## Pnma Tl2BeF4 (001) grown on Amm2 BaTiO3 (010)
r²SCAN+rVV10 results
W_sep: 0.75 J m⁻²
shortest interatomic distance across the interface: 2.17 angstrom
interfacial dipole: -0.37 eV

## Fm-3m MgO (100) deposited on R-3m Ba2PCl (10-14)
r²SCAN+rVV10 with HSE06 band edges results
valence band offset ΔE_v (positive if lower in Ba2PCl): -2.56 eV
conduction band offset ΔE_c (positive if lower in Ba2PCl): 2.31 eV

## PbHfO3/Ba0.5Sr0.5HfO3 on PbHfO3(001)
a dielectric-dependent hybrid + spin-orbit coupling results
remark: this method failed a lab check: barrier for electrons
conduction band offset ΔE_c (positive if lower in PbHfO3): 1.373 eV

## RuAl (110)/sinoite-type Si2N2O (110) interface
r²SCAN+rVV10 with HSE06 band edges results
electron injection barrier: 4.08 eV